First-principles data

formula; space group; case; functional; remark; E_surf [J m⁻²]
KZrF5; Immm; (100) surface, 10.4 Å film; DFT (LDA); doubtful: it includes the strain energy of another functional's geometry; 0.38